Calculated properties

Q: What does TM give for substitutional bromine on the selenium site (6-fold site) in rhombohedral Sb₁₀Se₃ (No. 166) (1/12 substitution) (remark: doubtful: it includes the strain energy of another functional's geometry)?
A: The substitution energy is 0.32 eV.